- (0001) facet of wurtzite-type ZnO bearing 5.6 bridging hydroxyl (OH) groups per square nanometer, reaction C6H6N* + H* → aniline at a full inhibitor layer of aniline (bound by aniline + OH* → C6H6N* + H2O; 4.9 per nm²), simulation cell cross-section 1.44 nm²: rev-vdW-DF2//r2SCAN+rVV10 (remark: r2SCAN+rVV10 missed its lab check on layers' densities and losses; the polar slab has an unscreened field) largest barrier from a minimum on the path itself 1.80 eV, desorption energy of the gaseous product 0.67 eV
- clean Mo(110), reaction C2H5O* → C2H4O + H* at a full inhibitor layer of ethanol (bound by EtOH → C2H5O* + ½ H2; 5.9 per nm²), simulation cell cross-section 1.54 nm²: optB88-vdW//r2SCAN+rVV10 (remark: r2SCAN+rVV10 missed its lab check on layers' densities and losses) largest barrier from a minimum on the path itself 0.81 eV, desorption energy of the gaseous product 1.53 eV
- AlN(0001), with NH2 on three in four of the top Al atoms and NH3 on the rest, carrying the product of N-H* + Ru(cymene)(chd) → N-Ru(cymene)(chd·H)*, reaction Ru(cymene)(chd·H)* + H2 → Ru(chd·H)(H2)* + cymene (with the co-reactant's H-H bond parted), simulation cell cross-section 1.00 nm²: rev-vdW-DF2//r2SCAN+rVV10 (remark: not checked against measurements; a lower path may exist; a structure isn't fully relaxed; crowded by its periodic images; the ligand could probably leave far faster unaided; the polar slab has an unscreened field; the precursor's own reaction is doubtful; the reference surface relaxed to a lower form) largest barrier from a minimum on the path itself 0.15 eV